Computed values

According to harmonic transition-state theory on RPBE//rev-vdW-DF2, the reaction Ru(C6H6)(chd)* → Ru(cyclo[CH2CHCHCHCHCH])(C6H6)* + H* on Ru(0001) precovered with 7.5 H per nm² (1.59 nm² cell, chd: 1,3-cyclohexadiene) (remark: any barrier to entering the layer is left out; may be too fast, as any rise to the separated fragments isn't counted) has a log10(reaction probability per collision from the gas) at 300 °C, site blocking by the layer ignored of -14.9.

According to harmonic transition-state theory on RPBE//rev-vdW-DF2, the elementary step MoO2Cl2* → MoO2Cl* + Cl* on Si-covered Mo(110) with 10.7 preadsorbed Si atoms per nm² (1.12 nm² of surface per periodic cell) (remark: may be too fast, as any rise to the separated fragments isn't counted) has a log10 of the fraction of gas-phase collisions with the surface that lead to reaction at 300 °C of -0.1.